compound, system, functional, remark, result
"hydroxylated Y2O3 (bixbyite) (111), 3.1 bridging OH/nm^2", "reaction O-H* + HfCl4 → O-HfCl3* + HCl (first ligand exchange), lateral cell area of 1.94 nm²", r2SCAN+rVV10, -, "change in zero-point energy on adsorption, before reaction 0.05 eV"
bare a-HfO2 slab, "ligand transfer O* + Hhfac → O-H* + hfac*, which hands hfac to a top Hf atom (originally bonded to 5 O), A = 1.19 nm² per surface cell", r2SCAN+rVV10, one patch of a glass that a learned potential made, "ZPVE correction to the adsorption energy before reaction -0.03 eV; zero-point energy correction to the reaction energy, from separated reactants to product -0.01 eV"
"H/Si(001)-(2×1), H-covered everywhere but the reaction site", "reaction Ge2H6(g) → Ge2H5* + H* (dissociative adsorption) at neighbouring atoms of two dimers in one row (bare Si and bare Si), lateral cell area of 2.36 nm²", r2SCAN+rVV10, -, "change in zero-point energy on adsorption, before reaction 0.01 eV; zero-point energy correction to the reaction energy from the separated reactants to the product 0.04 eV"
"Si0.5Ge0.5(100)-(2×1), with one Cl on each dimer atom", "etch step (*Si)GeCl3 + HCl(g) → *SiH + GeCl4(g) (HCl breaking the last Ge-Si back bond; once the site has reacted with 2 Cl2), initial Ge site coordination: 3 Cl at 2.17/2.17/2.17 Å + 1 Si at 2.52 Å, A_cell = 1.22 nm²", r2SCAN+rVV10, includes the strain of a crowded layer; one random arrangement of the alloy, "ZPVE correction to the adsorption energy before reaction 0.03 eV; zero-point energy correction to the reaction energy, from separated reactants to separated products 0.05 eV"
"fluorinated α-Al2O3(0001), with 15.3 F per nm²", "ligand transfer F* + Sn(acac)2 → acac* + SnF(acac), which hands acac to a top Al atom (originally bonded to 3 O and 3 F), 1.37 nm² cell", r2SCAN+rVV10, -, "ZPVE correction to the adsorption energy before reaction 0 eV; zero-point energy correction to the reaction energy, from separated reactants to separated products -0.03 eV"
clean Ge(001)-(2×1), "reaction BCl3(g) → BCl2* + Cl* (dissociative adsorption; the two halves go to neighbouring atoms of two dimers in one row) at whichever two nearby dimer atoms give the lowest path (bare Ge and bare Ge), lateral cell area of 2.56 nm²", r2SCAN+rVV10, -, "change in zero-point energy on adsorption, before reaction -0.01 eV; zero-point energy correction to the reaction energy from the separated reactants to the product 0.02 eV"
"hydroxylated (101) surface of α-cristobalite SiO2, 4.9 OH nm⁻², all single silanols", "reaction O-SiCl3* + NH3 → O-SiCl2(NH2)* + HCl (co-reactant's ligand exchange; following O-H* + SiCl4 → O-SiCl3* + HCl; the grafted Si is bonded to one O of the surface), lateral cell area of 1.63 nm²", r2SCAN+rVV10, that state lies past the path's highest saddle, "change in zero-point energy on adsorption, before reaction 0.17 eV"
unpassivated Pt(111) surface, "reaction RuCp2 → C10H9Ru* + H* (dissociative adsorption), lateral cell area of 1.07 nm²", r2SCAN+rVV10, its electronic state is in doubt, "change in zero-point energy on adsorption, before reaction -0.02 eV; zero-point energy correction to the reaction energy from the separated reactants to the product -0.18 eV"
clean GaAs(001)-β2(2×4), "reaction Ga(C2H5)3(g) → Ga(C2H5)2* + C2H5* (dissociative adsorption; Ga(C2H5)2 goes to the As atom and C2H5 to the Ga atom) at a threefold atom at the trench's edge and the dimer atom that it bears (bare Ga and bare As), 2.55 nm² cell", r2SCAN+rVV10, -, "change in zero-point energy on adsorption, before reaction 0.04 eV; zero-point energy correction to the reaction energy from the separated reactants to the product 0.02 eV"
"GaF3(01-12), fivefold site", "ligand transfer F* + BCl3 → Cl* + BFCl2, which hands Cl to a top Ga atom (originally bonded to 5 F), A = 2.01 nm² per surface cell", r2SCAN+rVV10, -, ZPVE correction to the adsorption energy before reaction 0.03 eV
β-Si3N4(10-10) with 4.5 NH2 and 4.5 NH per nm², "etch step (*N)3Si(NH2) + HF(g) → (*N)3SiF + NH3(g) (HF replacing NH2), 1.32 nm² cell", r2SCAN+rVV10, -, "change in zero-point energy upon adsorption, before reaction 0.06 eV; zero-point energy correction to the reaction energy from separated reactants to separated products 0.03 eV"
hydroxylated MgO (111) surface carrying 13.1 bridging OH per square nanometre, "reaction O-H* + SiMe3(NMe2) → O-SiMe3* + HNMe2 (first ligand exchange), lateral cell area of 0.91 nm²", r2SCAN+rVV10, -, "change in zero-point energy on adsorption, before reaction 0.00 eV"